Calculated properties

- NiCu2 [Cmcm]: PBEsol+DMFT maximum long-time d-shell magnetic moment in the paramagnetic phase 0.170 μB, maximum instantaneous local moment of a d shell 0.974 μB, quasiparticle mass enhancement 1.556
- rhombohedral GaAlN2 [R3m]: HSE V/N 10.9 A^3/atom
- rhombohedral Ca2BiBr [R-3m], +2% strain applied along the [0001] axis: r²SCAN energy difference ΔE with respect to the unstrained lattice 1.179 meV atom⁻¹, σ (uniaxial, tension positive) 0.580 GPa
- tetragonal ZrTiPd2Cu2Al2 [P-4m2]: GGA-PBEsol electronic density of states near the Fermi level (within about 0.2 eV) 0.464 states/eV per atom, GH 42.49 GPa, VRH Young's modulus 116.9 GPa, elastic stiffness constant C11 237.9 GPa, elastic stiffness constant C12 85.92 GPa, elastic stiffness constant C13 146.3 GPa
- tetragonal CoNiSi2 [P4mm]: GGA-PBEsol electronic density of states near the Fermi level (within about 0.2 eV) 0.540 states/eV per atom, mean magnitude of the group velocity on the Fermi surface 2.979 10⁵ m/s, direction-averaged ωp 4.062 eV, in-plane Drude plasma frequency 3.781 eV, ħω_p,c 4.572 eV, orientationally averaged ρλ figure of merit 12.75 10⁻¹⁶ Ω m²
- L12 PtAu3 [Pm-3m]: PET-MAD-S 1.6 (machine-learned potential) V/N 17.1 A^3/atom
- rhombohedral Ca2LaAl9 [R-3m]: HSE (remark: doubtful: it includes the strain energy of another functional's geometry) ΔEf -0.34 eV atom⁻¹
- monoclinic Sn2Ge2PAs3 [C2]: GGA-PBEsol calculated energy band gap 0.00 eV
- tetragonal Cs2CdCl2Br2 [I4/mmm]: WC (remark: doubtful) orientationally averaged effective hole mass (harmonic average) 2.490 m_e
- rhombohedral zirconium disulfide (ZrS2) [R-3m], (0001) biaxial strain, ε∥ = +3%, ε⊥ = 0: r²SCAN+D3(BJ) average nearest-neighbor distance ⟨dNN⟩ 2.589 Å, shortest bond length from S to its first coordination sphere 2.589 Å, d_max from S to its first coordination shell 2.589 Å
- B27-titanium monoboride: LAK electronic density of states near the Fermi level (within about 0.2 eV) 0.436 states/eV per atom
- trigonal Ba3SrNb2O9 [P-3m1], +3% strain applied along the [11-20] axis: GW (G₀W₀@HSE06) calculated minimum direct band gap 4.942 eV